Calculated properties

crystal & space group & system & functional & computed band-gap energy [eV] \\
\hline
tetragonal HfNiO6Sr2 & #123 & P4/mmm order with 33% unlike pairs & PBEsol & 0.00 \\